With LDA on r²SCAN+rVV10 geometries, we obtain for a ferroelectric Pca2_1 Hf0.5Zr0.5O2(001) film sandwiched between N-terminated TiN(111) electrodes under short-circuit conditions (t = 8 cation layers, ordered alloy, B1 TiN strain-matched to the film, abrupt monodomain model, P = 0 for cubic fluorite, 1/2 excess H per outermost cation at the top interface, P pointing from bottom to top) (remark: the same calculation in HSE06 missed its lab check; an electrode reconstructed) an n-type Schottky barrier with polarisation pointing away from the interface of 2.31 eV, an electron SBH at the interface on the head side of the polarization vector of 3.54 eV, a Φ_p (P pointing away from the interface) of 1.71 eV and an E_F − E_V at the interface that the polarisation points towards of 0.49 eV.
Calculations on an O atom (in HO2; bonded to H and O, and to Ga of the surface; donating an H bond to N) of reacted H2O2 (split into HO2 (on Ga) and H (on N)) on bare GaN(10-10) (coverage 1.01 per nm²) with HSE06 ΔSCF on r²SCAN+rVV10 geometries (remark: its lab check passed, but had no case like this; other products may be lower; less sure, as electrons probably drifted into a level that the hole pulls down) yield a binding energy E_b of the oxygen 1s level with respect to the vacuum level of the surface without adsorbates (calibrated to one measured line) of 538.71 eV.
Calculations on the gas-phase protolysis RhF6 + PH3 → Rh(PH2)F5 + HF with PW6B95-D3(BJ)//ωB97X-D3(BJ) (remark: the same calculation in ωB97M-V missed its lab check on transition metals' reaction enthalpies; a species has a lower, rearranged form; a species is a high-lying quartet, not what would really form) yield a Δ_rH(298 K) of -191.1 kJ/mol.
With rev-vdW-DF2, we obtain for the dissociation of adsorbed CH2C(O)CHC(CH)O into adsorbed CH2CCHC(CH)O and O on the Al/Ru-terminated RuAl(110) surface a length of the breaking C-O bond in the transition state of 1.91 angstrom, a transition-state imaginary-mode wavenumber with immobile slab atoms, sign dropped of 422 cm-1, a q_Bader(ads) at the TS of -2.44 e and a ZPE(TS) − ZPE(reactant state) of -0.09 eV.
Calculations on a surface Al atom (bonded to 3 O, and to Cl of the adsorbate; 0.2 Å below the adsorbate-free surface's top heavy atom) beside reacted ZrCl4 (split into Cl3Zr (on Al and O) and Cl (on Al)) on bare amorphous Al2O3 (coverage 0.90 per nm²) with r²SCAN ΔSCF on r²SCAN+rVV10 geometries (remark: its lab check passed, but had no case like this; one small patch, and a learned potential made the glass; its calibration, in a metal, may not carry over; other products may be lower) yield a binding energy E_b of the aluminum 2p3/2 level with respect to the vacuum level of the surface without adsorbates (calibrated to one measured line) of 80.51 eV.
Calculations on the band of the O-H stretch of weakly hydrogen-bonded OH bonded to Si (the lower in wavenumber of 2 such; one mode per cell) at the reacting site before the step O-H* + InMe3 → O-InMe2* + CH4 on Q³ α-cristobalite SiO2(101) surface (4.9 SiOH nm⁻²) (computational cell 1.6 nm² in area) with rev-vdW-DF2 (remark: not checked against measurements) yield a surface-normal component of the infrared intensity per cell of 17 km/mol.
With HSE06 on r²SCAN geometries, we obtain for a Zn atom (bonded to 3 O; to 4 O without the defect; 2.30 Å from the defect) at interstitial H (charge -1; as a hydroxyl; nearest metals Zn at 2.3 Å, Zn at 2.6 Å, In at 2.7 Å, In at 2.7 Å and In at 3.0 Å) in In-Zn-O in the amorphous phase (In:Zn at. ratio 5:1) (remark: such values missed their lab check; a learned potential made the glass; it may ionize in a larger cell; metals trap two of the electrons, and in HSE06 such forms are almost never as stable as charge +1; includes a lasting rearrangement of the glass) a ⁶⁷Zn quadrupolar coupling constant C_Q of 22.7 MHz.
With PBEsol, we obtain for an atomic C adsorbate on the (111)-oriented surface of cubic cobalt metal (Fm-3m, #225) ((1×1) (332) vicinal, B step (close-packed, triangular microfacet), w = 11.3 Å, step-site C with 1 + 1 + 2 Co neighbours (terrace + edge + foot), C spacing along the step 7.3 Å) a Δz above the unrelaxed step-edge atoms of -0.85 angstrom, an in-plane offset Δx from the unrelaxed step edge in the step-down direction of 1.51 angstrom and a minimum C-Co distance of 1.79 angstrom.
Calculations on vacancy-mediated Bi diffusion in hexagonal vanadium aluminium carbide (P63/mmc, #194) (on the Al sublattice, in a pair with one Al vacancy) with RPBE on r²SCAN geometries (remark: not checked against measurements; activation energies built on it missed their lab check) yield an in-plane migration barrier, (001) plane of 0.84 eV and an E_saddle,max (solute hops) − E_min (solute–vacancy pair) of 0.44 eV.
Calculations on Sr-Hf co-doped wurtzite AlN with 12.5% Sr and 12.5% Hf on the cation sites (zero stress, one Al36Sr6Hf6N48 special quasirandom structure (SQS)) with r²SCAN+rVV10 yield a mean Z*_⊥(Al), perpendicular to c of 2.62 e, a mean Born dynamical charge of Al along [0001] or [001] (c axis) of 2.73 e, a mean Z*_⊥(Hf), perpendicular to c of 3.52 e, a mean Born dynamical charge of Hf along [0001] or [001] (c axis) of 3.85 e, a mean Z*_⊥(Sr), perpendicular to c of 2.28 e and a mean Born dynamical charge of Sr along [0001] or [001] (c axis) of 2.27 e.
With ωB97M-V/C-PCM//B3LYP-D4 with no outer waters, we obtain for [Fe(C6H5N3)(H2O)5]³⁺ + C6H5N3 ⇌ [Fe(C6H5N3)2(H2O)4]³⁺ + H2O in water (ligand, in any protonation state: benzotriazole) (remark: the same calculation in ωB97M-V/SMD missed its lab check) a base-10 logarithm of the binding constant K at 25 °C of 4.5.
With harmonic transition-state theory on RPBE//rev-vdW-DF2, we obtain for SiH3Cl* → SiH2Cl* + H* on CsCl-type RuSi(110), Ru/Si termination, 6.2 CO per nm² precoverage (slab area 0.97 × 10⁻¹⁴ cm² per cell) (remark: it may split as it lands; the reactant is unbound in this method, so this means little) a log10 k_fwd (s⁻¹) at 200 °C of 6.3, a log10 k_fwd (s⁻¹) at 300 °C of 7.5 and a log10 k_fwd (s⁻¹) at 400 °C of 8.3.
With PBEsol on HSE06 geometries, we obtain for the N_{O}–Ti_{Mg} pair in periclase (magnesium monoxide) (charge +2, spin 1/2, about C2v symmetry, nucleus: O with 1 Ti at 1.98 Å and 5 Mg at 2.14 to 2.28 Å, 2.81 Å from the atom with the most spin, mean of 4 alike) a ¹⁷O isotropic hyperfine coupling constant of -1.44 MHz, a ¹⁷O dipolar hyperfine coupling T (A∥ = a_iso + 2T) of -4.30 MHz, a ¹⁷O quadrupole coupling constant of -0.64 MHz and a net spin within the atom's Voronoi cell of 0.024 electrons.
Calculations on a C atom (in C11H10Co2O5; bonded to O and Co, and to Hf of the surface) of the adsorbed product of the step CCTBA → CO* + C11H10Co2O5* (CCTBA dissociates at its Co-C bond) on clean (-111)-oriented monoclinic HfO2 surface (adsorbed at a surface density of 0.76 × 10¹⁴ per cm²) with HSE06 ΔSCF on r²SCAN+rVV10 geometries (remark: its lab check passed, but had no case like this; the product may have lower forms; less sure, as electrons probably drifted into a level that the hole pulls down) yield a binding energy E_b of the carbon 1s level with respect to the vacuum level of the surface without adsorbates (calibrated to one measured line) of 292.76 eV.
With r²SCAN+rVV10//rev-vdW-DF2, we obtain for CH3CHOH* on C6H6-precovered Mo(110), 1.7 C6H6 nm⁻² (slab area 1.75 × 10⁻¹⁴ cm² per cell) (remark: the same calculation in rev-vdW-DF2 missed its lab check on clean surfaces; the clean surface's cell may differ in width) a change in adsorbate binding energy from the clean surface (positive = weakened, negative = strengthened) of 0.28 eV.
With HSE06-D3(BJ)//r²SCAN+rVV10, we obtain for the reaction SiH2(NEt2)2 → SiH2(NEt2)* + NEt2* (dissociative adsorption) on bare wurtzite ZnO(10-10) (1.34 nm² cell) (remark: r2SCAN+rVV10 missed its lab check on barriers; a higher saddle may lie on the way; crowded by its periodic images; the saddle may be that of another motion) an E_a (relative to the adsorbed state) of 1.05 eV, an E_TS − E(separated reactants) of -2.08 eV and a barrier for the reverse reaction of 0.01 eV.
Calculations on a gallium vacancy near the interface of Al2O3 with the As-terminated (001) surface of In0.5Ga0.5As (depth 5.4 Å into In0.5Ga0.5As from interface 1 (top As-terminated In0.5Ga0.5As(001)/Al2O3 interface), bonded to 4 As) with HSE06 (remark: one site in one model; this method missed its lab check) yield a 75As isotropic hyperfine interaction at the main spin-bearing atom, charge state -2 of 324.3 MHz.
With r²SCAN, we obtain for Au at the Cu/TaN coincidence phase boundary, (111) plane of Cu against the N-terminated (0001) plane of WC-type TaN (lowest-energy site, one solute atom per 0.66 nm², 4:3 surface unit cell match, twist angle 30°, TaN strain -0.6% and -0.6%) (remark: an idealized interface, with no sites tried inside the TaN) a nearest Cu neighbour distance from the Au solute of 2.58 angstrom, a Bader charge of the gold solute of -0.58 e and an atomic volume of the Au solute (Voronoi) of 12.5 Å^3.
Calculations on Bi_{Se} in orthorhombic GeAsSe (Pnna, #52) (Δμ_i = 0 for all elements, relative to the elemental phases) with r²SCAN+rVV10 with HSE06 band edges (remark: not converged with the cell's size; not checked against measurements) yield a defect formation energy at mid-gap of 1.57 eV and a ground-state defect charge for E_F − E_V = E_g/2 of 0.00 e.
Calculations on CH3CH(CH3)OH* on CH2CHCHCH2-precovered Ru(0001), 2.0 CH2CHCHCH2 nm⁻² (slab area 1.02 × 10⁻¹⁴ cm² per cell) with RPBE//rev-vdW-DF2 (remark: the same calculation in rev-vdW-DF2 missed its lab check on clean surfaces) yield a surface binding energy of the adsorbate, E_b (negative if bound) of 0.27 eV and a change in adsorbate binding energy from the clean surface (positive = weakened, negative = strengthened) of 0.29 eV.
With r²SCAN with half a core hole, we obtain for an O atom (of a hydroxyl; neighbours In at 2.25 Å (which has 6 O), In at 2.29 Å (6 O), In at 2.30 Å (6 O); H at 0.983 Å; 0.98 Å from the defect) at interstitial H (charge +1; as a hydroxyl; nearest metals Zn at 2.4 Å, In at 2.5 Å, In at 2.6 Å, In at 2.7 Å and Zn at 2.8 Å) in In-Zn-O in the amorphous phase (In:Zn at. ratio 2:1) (broadening of 1 eV, energy axis shifted so the ZnO peak matches experiment) (remark: such values missed their lab check; a learned potential made the glass) an E_onset (O K-edge, σ = 0.25 Mb) of 533.62 eV, a centroid energy of the O K-edge absorption spectrum between 528 and 548 eV of 539.55 eV, an energy position of peak 1 of 3 in the O K-edge X-ray absorption near-edge structure of 535.2 eV, an O K-edge XAS peak position (peak 2 of 3) of 538.2 eV and a position of the 3rd of 3 oxygen K-edge X-ray absorption peaks of 544.5 eV.
Calculations on an ordered monolayer of the sulfonic acid C10H5F17O3S (R-SO3H → RSO3* + H*, R = 1H,1H,2H,2H-perfluorodecyl, H* on a surface anion) on bare rutile GeO2(110) (molecules packed at 2.8 per nm², 1 to a cell) with BEEF-vdW on rev-vdW-DF2 geometries (remark: this kind of calculation missed its lab check; sensitive to the slab's thickness; such changes were mostly too negative) yield a change in work function after coating, taken as the vacuum-level step with band bending neglected of -0.91 eV.
Calculations on Os_{Ti} in antiferrodistortive strontium titanium trioxide (charge +1, spin 3/2, about C1 symmetry, nucleus: O with 2 Ti at 1.87 to 2.04 Å and 2 Sr at 2.69 to 2.70 Å, 4.3 Å from the atom with the most spin) with HSE06 (remark: some of the distortion may be the host's own) yield a ¹⁷O isotropic hyperfine coupling constant of -0.35 MHz, a ¹⁷O dipolar hyperfine coupling T (A∥ = a_iso + 2T) of -0.47 MHz, a ¹⁷O quadrupole coupling constant of -0.99 MHz, an asymmetry of the EFG tensor of 0.08, a net spin within the atom's Voronoi cell of 0.006 electrons and a p-orbital spin population in the atom's PAW sphere of 0.005 electrons.
With HSE06, we obtain for Zn on Si's site in zinc-blende SiGe (F-43m) (an ordered alloy, net spin 2 μB at charge 0 and 1 μB at charge -1) (remark: the spin is unsure; depends on the cell's size; from an extrapolated curve; such barriers missed their lab check, and real ones can be far lower) an E_b,p (classical, CC diagram, q = -1 before capture) of 0.14 eV.